DFT results

Sc₄CNSe₂ [P2/m]; DFT (PBEsol); calculated band gap 0.0 eV
ordered Sr₀.₈Ca₀.₂O [I4/m], (001) surface, 5.1 Å slab; DFT-LDA (remark: doubtful: it includes the strain energy of another functional's geometry); surface energy 0.7 J/m2
monoclinic LaVO₄, phosphorus dopant on an oxygen site (P_O) (site 2 of 4), 1-in-16 replacement; PBEsol+SOC; net spin moment of the cell 0.992 μB; largest spin moment on one atom 0.562 μB; largest orbital moment on one atom, in size 0.008 μB
RuAsS [P2₁]; PET-OMAD-S (machine-learned potential); formation energy -0.6 eV/atom
HfZr2Ag [P4/mmm], (110) surface, 6.7 Å film; DFT (PBEsol); surface energy 1.8 J/m2
Ni₂B (nickel boride) [I4/mcm], tellurium dopant on a boron site (Te_B), 1-in-8 replacement; DFT (r2SCAN); substitution energy 4.1 eV
CdZn₄SeTe₄ [Cm], neutral tellurium vacancy (V_Te) (site 4 of 4), 30-atom supercell, elemental reference states; MS1 (remark: doubtful: it includes the strain energy of another functional's geometry); formation energy 3.1 eV
Ca2Ag, (10-10) film, about 7 Å thick, with Sr for the outermost Ca; HSEsol; density of states within about 0.2 eV of the Fermi level 0.714 states/eV per atom